DFT results

We ran LDA on Pt3NiSi8 [Pm-3m] and found that its bulk modulus is 161 GPa.

We ran PBEsol on Ni2Nd2GeSi [P-6m2] and found that its volume is 19 Å³/atom.

We ran PBEsol on Zn4MgSe3Te2 [Cm] (+2% biaxial strain in the (001) plane) and found that its theoretical band gap is 1.2 eV.

When Ti2SnTe6 [C2/m] is calculated with rVV10 (remark: without LO-TO splitting), the highest zone-center phonon frequency is 228 cm-1.